Calculated properties

Task: estimate the r2SCAN result for ZnGaAlSe4 [I-4].
Answer: maximum phonon frequency 395 cm-1, maximum longitudinal phonon frequency at the Gamma point 395 cm-1, first moment of the normalized phonon density of states 177 cm-1, Debye temp. (from avg. phonon frequency) 340 K, width of the largest phonon bandgap 76 cm-1 and vibrational zero-point energy 33.0 meV/atom